Computed values

In experiments on Zn (P63/mmc), a = 2.665, c = 4.947 Å (hcp, 298 K) and the density is 7.133 g/cm³ (hexagonal, 293 K). At the r2SCAN meta-GGA level, hcp zinc (initial structure: hcp) shows an a-axis length of 2.619 Å, a c of 4.834 Å, a D_calc of 7.563 g/cm³, a mean distance to the closest neighbouring atom of 2.619 Å and a minimum nearest-neighbour distance for Zn of 2.619 Å. According to r2SCAN meta-GGA, Cu2GaInTe4 (I-42m) (biaxially strained by +1.5% in the (001) plane) has an a-axis length of 6.233 Å, a c of 12.00 Å, a D_calc of 5.855 g/cm³, a mean distance to the closest neighbouring atom of 2.629 Å, a min. Te–1NN distance of 2.589 Å and a longest Te bond length in the first coordination shell of 2.838 Å.